Calculated properties

1. HfO2 (Pca21), C on O's site next to a vacancy of O, charge +1, spin 1/2, on the O site with 4 Hf at a mean 2.18 Å and the O site with 4 Hf at a mean 2.18 Å, about C1 symmetry, nucleus: Hf with 6 O at 2.06 to 2.34 Å and 1 C at 2.44 Å, 2.44 Å from the atom with the most spin: HSE (remark: this charge is never the stable one; the electron may be partly the host's own; the isotropic part lacks core polarization) principal ¹⁷⁷Hf hyperfine value (smallest in size) 25.9 MHz, principal ¹⁷⁷Hf hyperfine value (middle in size) 26.6 MHz, principal ¹⁷⁷Hf hyperfine value (largest in size) 48.6 MHz
2. hexagonal lanthanum oxide, Hf_La–Hf_La, charge +1, spin 1/2, about C1 symmetry, nucleus: Hf with 5 O at 2.02 to 2.12 Å, part of the defect and with the most spin: HSE (remark: this charge is never the stable one; the isotropic part lacks core polarization) principal ¹⁷⁷Hf hyperfine value (smallest in size) 5.77 MHz, principal ¹⁷⁷Hf hyperfine value (middle in size) 6.40 MHz, principal ¹⁷⁷Hf hyperfine value (largest in size) 22.1 MHz
3. HZO (Pc), Ta_Hf–V_O, polar orthorhombic phase, Hf and Zr in alternate (001) planes, charge -2, spin 1/2, on the O site with 1 Hf and 2 Zr at a mean 2.11 Å, about C1 symmetry, nucleus: Hf with 7 O at 2.05 to 2.27 Å, 3.45 Å from the atom with the most spin: HSE (remark: hardly checked against measurements for such a metal; the isotropic part lacks core polarization) principal ¹⁷⁷Hf hyperfine value (smallest in size) 6.31 MHz, principal ¹⁷⁷Hf hyperfine value (middle in size) 6.59 MHz, principal ¹⁷⁷Hf hyperfine value (largest in size) 7.00 MHz